Simulation summary

[PBEsol] a-SiO2 surface at a coverage of 4.1 OH/nm², band of the O-H stretch of weakly hydrogen-bonded OH bonded to Si (one mode per cell) at the reacting site after the step O-H* + O-Ru(EtCp)* → (O)2Ru* + EtCpH (earlier: Ru(EtCp)(dmpd) binds at O-H and loses dmpd as Hdmpd; dmpd = 2,4-dimethylpentadienyl), A_cell = 1.5 nm² (remark: not checked against measurements; one small patch, and a learned potential made the glass; the product may have lower forms): IR intensity per cell with the field normal to the surface = 64 km/mol